[r²SCAN+rVV10] ZnIn2I4 [P2_1]: energy of formation = -0.57 eV per atom
[r²SCAN+rVV10] Sn2GeCl6 [P2_1/c]: energy of formation = -1.11 eV per atom
[DFT (r2SCAN)] OsBe3 [I4/mmm]: energy of formation = -0.33 eV per atom
[DFT (r2SCAN)] Ti2CS MAX phase: energy of formation = -1.43 eV per atom
[DFT (r2SCAN)] Li2Al2SiS6 [Cc]: energy of formation = -1.26 eV per atom
[DFT (r2SCAN)] potassium metatitanate [Cmc2_1]: energy of formation = -2.62 eV per atom [experiment: K2TiO3 (Cmcm): formation enthalpy -1610 kJ/mol]
[DFT (r2SCAN)] CsYMo2O8 [P-3m1]: energy of formation = -2.62 eV per atom
[r²SCAN+rVV10] MgGeSb2 [P-4m2]: energy of formation = -0.05 eV per atom
[DFT (PBE)] ZnHfN2 [P3m1]: energy of formation = -0.93 eV per atom
[r²SCAN+rVV10] SbO2 [Pnna]: energy of formation = -1.56 eV per atom [experiment: Sb2O4 (phase not stated): formation enthalpy -895.81 kJ/mol (298 K)]
[DFT (r2SCAN)] BaAgSn3 [I4mm]: energy of formation = -0.44 eV per atom
[DFT (r2SCAN)] CsNi3TlSe2 [R-3m]: energy of formation = -0.43 eV per atom